Simulation summary

Within HSE06 on r²SCAN geometries, an O atom (bonded to 1 In, 1 Ga and 1 Zn; 3.24 Å from the defect) at an O vacancy with one H 2.7 Å away (charge -1; as H on metal; the missing O was bonded to 1 In, 1 Ga and 1 Zn; the metals nearest to the vacant site are Zn at 1.8 Å, In at 1.8 Å, In at 2.8 Å, In at 2.9 Å and Ga at 3.1 Å) in amorphous oxide with a metal composition of In:Ga:Zn = 4:2:3 (remark: such values missed their lab check; a learned potential made the glass; metals trap two of the electrons, and in HSE06 such forms are almost never as stable as charge +1) is found to have a ¹⁷O QCC (C_Q) of 4.15 MHz.

The band of the Hf-C stretch of CH3 bonded to Hf (mixed with the torsion of OH bonded to Si; one mode per cell) at the reacting site after the step O-H* + HfCp2Me2 → O-Hf(C5H5)2Me* + CH4 on α-cristobalite SiO2(101) with a single-silanol density of 4.9 nm⁻² (1.6 nm² supercell) was studied in rev-vdW-DF2 (remark: not checked against measurements; the product may have lower forms), where its infrared intensity per cell for polarization perpendicular to the surface equals 0.4 km/mol.

Within HISS, C replacing Si near the SiO2/4H-SiC interfaces on both polar faces (model 3) (SiO2/4H-SiC(0001) (Si-face), interface 1, depth 0.8 Å in the 4H-SiC, coordinated by 3 C + 1 O) (remark: one site in one model; its rebonding leaves an atom further out short of a bond; the same calculation in HSE06 missed its lab check) is found to have a position of the +2/0 charge transition level relative to the valence-band maximum of 4H-SiC of 0.42 eV.

Within HSE06 on r²SCAN geometries, an In atom (neighbours O at 2.04, 2.09, 2.14, 2.23 and 2.26 Å; nearest metal Zn at 3.03 Å; 3.67 Å from the defect) at an O vacancy with one H 2.4 Å away (charge 0; as H on metal; the missing O was bonded to 2 In and 1 Zn; the metals nearest to the vacant site are In at 1.8 Å, Zn at 1.8 Å, In at 2.4 Å, In at 3.1 Å and Zn at 3.7 Å) in a-InZnO (In:Zn = 1:2) (remark: not checked against measurements; a learned potential made the glass; this method's Ga and In couplings were 30 to 70% too small in two measured radicals; the isotropic part lacks core polarization; this form is never the stable one in HSE06) is found to have a ¹¹⁵In hyperfine tensor average (A_xx + A_yy + A_zz)/3 of 26.4 MHz, a ¹¹⁵In hyperfine coupling tensor principal component (smallest in magnitude) of 24.7 MHz, an intermediate-magnitude principal value of the ¹¹⁵In hyperfine tensor of 25.3 MHz and a largest-magnitude eigenvalue of the In-115 hyperfine matrix of 29.2 MHz.

Within r²SCAN + T-matrix and Boltzmann transport, Mo on a lattice site in elemental silicon (Si) (defect charge -1, spin moment 1 μ_B, phonon-electron scattering not included) (remark: this method missed its lab check on dopants that give free carriers; leaves out scattering by the defect's spin or reorientation; rough, as it's largely extrapolated to long waves; sensitive to a small gap between the defect's levels) is found to have a κ_ph (T = 300 K, n_def = 1 × 10²¹ cm⁻³) of 25.6 W/(m K).

the F-43m SiGe host with beryllium incorporated at 3.12% of the germanium lattice positions (7.3×10²⁰ cm⁻³) (ordered alloy, periodic dopants in charge state q = 0, undoped lattice parameters from r2SCAN, w/o SOC) was studied in HSE06 on r²SCAN geometries (remark: not checked against measurements), where its cell volume times rms matrix element of the dopant potential between valence states separated by 0.57 Å⁻¹ and lying 0.34 eV from the band edge equals 86 eV Å³.

The removal of one surface atom as YBr3(g) on initially bare bixbyite Y2O3(111), after replacing 1.5 O per nm² by 2 Br each (1.94 nm² cell) was studied in HSE06//r²SCAN+rVV10 (remark: not checked against measurements; an upper bound), where its energy cost of removal at the easiest site found, with any ligands abstracted from the surface equals 6.93 eV.

An Ir-on-Sb substitution in orthorhombic diantimony triselenide (Pnma) (Wyckoff 4c, CN = 6 (Se), d_avg = 2.95 Å) was studied in HSE06 (remark: this charge state isn't settled), where its d_NN(Ir–Se) at q = +4 equals 2.42 Å, its magnitude of the Ir displacement from its lattice site for defect charge +4 equals 1.10 Å, its d_NN(Ir–Se) at q = +3 equals 2.43 Å, its magnitude of the Ir displacement from its lattice site for defect charge +3 equals 1.08 Å, its d_NN(Ir–Se) at q = +2 equals 2.44 Å and its magnitude of the Ir displacement from its lattice site for defect charge +2 equals 1.15 Å.